Calculated properties

We ran HSE on an O vacancy with added F near the interface of nitrided SiO2 on the polar faces of 4H-SiC (0.9 Å into the amorphous SiO2 from interface 1, the Si face, (0001), of 4H-SiC against nitrided SiO2) (remark: one site in one model) and found that its total spin magnetic moment (q = +1) is 0.00 Bohr magnetons, its nearest-neighbor distance of the F atom, to Si, charge state +1 is 1.764 Å and its IAO partial charge on F (charge state +1) is -0.45 e.
When Zn interstitial near the amorphous HfO2/amorphous In3GaZn2O8 interface (3.9 Å into the amorphous HfO2 from interface 2, bonded to 5 O at charge +2) is calculated with HSE (remark: one site in one model), the total spin magnetic moment (q = +2) is 0.00 Bohr magnetons, the nearest-neighbor distance of the Zn atom, to O, charge state +2 is 1.911 Å and the IAO partial charge on Zn (charge state +2) is 1.53 e.
When a germanium vacancy (V_Ge) near the interface of SiO2 with (001)-oriented Si0.5Ge0.5 biaxially strained to match silicon (6.4 Å into the Si0.5Ge0.5 from interface 1, at a site bonded to 2 Ge + 2 Si) is calculated with HSE (remark: one site in one model; the defect moves or rebonds away from this site), the total spin magnetic moment (q = -4) is 0.00 Bohr magnetons and the smallest Si-Ge spacing across the vacancy for defect charge -4 is 2.51 Å.
When an O vacancy with 2 N in place of 2 O beside it near the interface of amorphous SiO2 on amorphous InGaZnO4 (0.3 Å into the amorphous SiO2 from interface 1) is calculated with HSE (remark: one site in one model), the total spin magnetic moment (q = -2) is 0.00 Bohr magnetons.
When a vacant Si site near the interface between a SiO2 overlayer and Si0.75Ge0.25(110) constrained to the in-plane lattice of Si (8.7 Å into the Si0.75Ge0.25 from interface 1, at a site bonded to 3 Ge + 1 Si) is calculated with HSE (remark: one site in one model), the total spin magnetic moment (q = -1) is 1 Bohr magnetons, the closest Ge–Ge distance across the vacancy at charge -1 is 2.92 Å and the maximum on-site spin moment from Hirshfeld partitioning, on Si, charge state -1 is 0.27 Bohr magnetons.
When O-deficient site (V_O) with added N close to the a-Al2O3/a-InGa3Zn2O8 interface (1.1 Å into the amorphous InGa3Zn2O8 from interface 1) is calculated with HSE (remark: one site in one model; the passivant doesn't stay bonded at the defect), the total spin magnetic moment (q = +5) is 0.00 Bohr magnetons, the nearest-neighbor distance of the N atom, to O, charge state +5 is 1.231 Å and the IAO partial charge on N (charge state +5) is 0.40 e.
We ran RPBE-D3(0) on r2SCAN+rVV10 geometries on a single chlorine atom on a pristine suspended single-layer 1H-WSe2 membrane (where it lands) and found that its total spin magnetic moment is 1 Bohr magnetons.
When S_N at a two-Si-backed N dangling-bond site near the interface of Si3N4 with the polar faces of GaN (2.5 Å into the amorphous Si3N4 from interface 2, the N face, (000-1), of GaN against Si3N4) is calculated with HSE (remark: one site in one model), the total spin magnetic moment (q = 0) is 0.00 Bohr magnetons, the nearest-neighbor distance of the S atom, to Si, charge state 0 is 2.031 Å and the IAO partial charge on S (charge state 0) is -0.64 e.